Calculated properties

Crystal & Symmetry & System & Method & Remark & Result \\
\hline
gaseous AlMe(NEt2) & - & name: (diethylamido)(methyl)aluminium & G0W0@ωB97X-D3(BJ)//ωB97X-D3(BJ) & not checked against measurements & binding energy of occupied level 19 (counted from the highest, with levels of like energy grouped) 22.8 eV; binding energy of occupied level 20 (counted from the highest, with levels of like energy grouped) 24.2 eV; binding energy of occupied level 21 (counted from the highest, with levels of like energy grouped) 27.2 eV \\
Nb$_{4}$N$_{3}$ & #139 & $\mathrm{O_{i}}$ diffusion, resting configuration: O substituting for N, displaced N atom pushed off its site, maximum-diffusivity direction within the (001) plane, P_H$_{2}$O = P_H$_{2}$ = 1 bar, dilute solution assumed, no compound formed & RPBE + harmonic transition-state theory on rescaled r²SCAN geometries and vibrations & not checked against measurements; the lowest interstitial has a host atom off its site, which may take a high barrier to reach; in the undisturbed crystal it would dissolve less, bind to vacancies more strongly and perhaps move faster; one saddle of the network is mostly a move of host atoms, with an assumed prefactor; a lower path may have been missed; reaching this path from the most stable site may cost more & log10 of the permeability in atoms/(m s) (100 °C) -24.4; log10 of the permeability in atoms/(m s) (400 °C) -4.3; log10 of the permeability in atoms/(m s) (800 °C) 5.1 \\
P diffusion along the coincidence-site-lattice interface between Rh(111) and Al-terminated α-Al$_{2}$O$_{3}$(0001) & - & lattices matched 3:1 by surface cells, in-plane rotation 30°, Al$_{2}$O$_{3}$ lattice strained to fit by -2.2% and -2.2% & PBEsol & the same calculation in r2SCAN missed its lab check; an idealized interface; the cell's two interfaces act on each other across the thin layer & energy of the substitutional P above the most stable state of P there 0.00 eV; energy of the pair of substitutional P and a vacancy on Rh sites above the most stable state of P there 0.72 eV; energy of the P interstitial or interstitialcy above the most stable state of P there 1.57 eV \\
α-cristobalite SiO2(101) with 4.9 single silanols per nm² & - & band of the C-C stretch of CH bonded to two C and Ru (mixed with the bend of CH bonded to two C and Ru; the higher in wavenumber of 2 such; 2 modes per cell) at the reacting site after the step O-H* + RuCp2 → O-Ru(C5H5)* + CpH, 1.6 nm² cell & PBEsol & such values missed their lab check in r2SCAN+rVV10; the product may have lower forms & harmonic wavenumber (intensity-weighted mean) 1352 cm-1 \\